First-principles data

Calculations on Rh5BaSb3 (Cmcm) with DFT-r2SCAN yield an electronic density of states N(E_F) with SO coupling of 0.49 per eV per atom.

Calculations on MnCaSr3O6 (R-3c) with r2SCAN+U yield a splitting between the top valence band and the next same-spin band of 0.00 eV.

With r2SCAN+U, we obtain for Pu4CdO12 (C2/m) a magnitude of the spin contribution to the oxygen magnetic moment in the presence of SOC of 0.10 μ_B and a net spin magnetic moment including spin–orbit interaction of 9.49 μB per formula unit.

With DFT-r2SCAN, we obtain for Li7PtO6 (R3) an electronic density of states N(E_F) with SO coupling of 0.47 per eV per atom and a cohesive energy with SOC of 4.07 eV atom⁻¹.

Calculations on GaLaO3 (Imma) with DFT-r2SCAN yield a V_zz(La) of -9.63 ×10²¹ V/m², an EFG asymmetry (La) of 0.69, an abs(C_Q) for La of 47.9 MHz, a highest pure quadrupole resonance frequency of lanthanum of 9.75 MHz, a V_zz(Ga) of -0.56 ×10²¹ V/m² and an EFG asymmetry (Ga) of 0.12.

Calculations on CuAs7PS7Cl (P2_1/c) with r2SCAN+rVV10 yield an energy above the ground-state hull of 0.0 meV atom⁻¹, an energy of cohesion of 3.30 eV atom⁻¹ and a mass per unit volume of 3.41 g/cm^3.

With r2SCAN+U, we obtain for TaSnTi2O8 (Cmmm) a V_zz(Ta) of 15.3 ×10²¹ V/m², an EFG asymmetry (Ta) of 0.15, an abs(C_Q) for Ta of 1171 MHz and a highest pure quadrupole resonance frequency of tantalum of 250 MHz.

Calculations on GaZrSb (Fdd2) with DFT-r2SCAN yield an electronic density of states N(E_F) with SO coupling of 0.31 per eV per atom.